Simulation summary

BaLaPd2Ga2 (P-3m1) / HSE06 (remark: without LO-TO splitting) / ω_max(Γ): 162 1/cm
SrCaAg4 (Cm, monoclinic) / r²SCAN / atomic volume: 24.3 Å3/atom
α-ZrSi (Pnma, orthorhombic) / PBEsol / total EPC strength λ: 0.147 / electron mean free path at 300 K: 16.39 nm
ZrSnS2Se2 (Pm), at 6 GPa / OFR2 / DOS within ~0.2 eV of EF: 0.129 states/eV per atom
TaMoVCrC2 (P4mm), -2% uniaxial strain along [110] / HSE06 / theoretical bandgap: 0.00 eV
TiWInC (P63mc, hexagonal) / r²SCAN / bulk resistivity at room temperature: 26.2 uOhm cm
alpha-GeS, -0.8% strain applied along the [001] axis / rVV10 (remark: without LO-TO splitting) / ω_max(Γ): 307 1/cm
Ga4N3P (Pm, monoclinic), with the lattice vectors of Al4N3P / r2SCAN0 / theoretical bandgap: 1.63 eV